Simulation summary

Q: What does LDA on r2SCAN+rVV10 geometries give for the 180° domain wall on (11-20) in wurtzite ZnO (the armchair inversion boundary, at -4% biaxial strain across the polar axis) (remark: not checked against measurements)?
A: The domain-wall energy is 279.5 mJ/m² and the domain-wall motion barrier per unit wall area is 244.0 mJ/m².

Q: What does r2SCAN+rVV10 give for the 180° domain wall on the (10-10) plane in wurtzite MgTe (IDB* model of the zigzag inversion domain boundary, ε_11 = ε_22 = -3% (3 = polar axis)) (remark: not checked against measurements)?
A: The domain-wall energy is 92.5 mJ/m², the domain-wall motion barrier per unit wall area is 211.1 mJ/m², the electric field at which the barrier to whole-wall motion vanishes at 0 K is 22 MV/cm and the ΔP across the domain wall is 96.2 μC cm⁻².

Task: estimate the r2SCAN+rVV10 result for the (110) boundary between ferroelectric domains with polarizations 180° apart in tetragonal KNbO3 (ε_11 = ε_22 = -1%, P ∥ x_3) (remark: not checked against measurements).
Answer: domain-wall energy 19.4 mJ/m², ΔP across the domain wall 90.5 μC cm⁻², domain-wall expansion (wall-normal) 1 pm and largest Bloch-like polar displacement in the wall 0.000 Å

Task: estimate the r2SCAN on r2SCAN+rVV10 geometries result for the 180° domain wall on (11-20) in R3c LiNb0.500Ta0.500O3 (the Y wall, one random arrangement of 220 sites) (remark: not checked against measurements).
Answer: domain-wall energy 125 mJ/m² and mean barrier for uniform one-step translation of the domain wall without kinks or nuclei 28 mJ/m²